Computed values

Compound & Case & Method & Remark & Final-state (screening) contribution to the O 1s binding energy shift from the substrate line [eV] \\
\hline
hydroxylated wurtzite ZnO(0001) (5.6 bridging OH/nm²) & surface O atom (bonded to H and 2 Zn; donating an H bond to O; 0.2 Å above the adsorbate-free surface's top heavy atom; one of 2 alike) beside the adsorbed product of the step OH* + MeSO3H → O3SMe* + H2O, areal coverage of 0.92 per square nanometer & r2SCAN ΔSCF on r2SCAN+rVV10 geometries & its lab check passed, but had no case like this; the slab has an unscreened polarization field; the product may have lower forms & 1.01 \\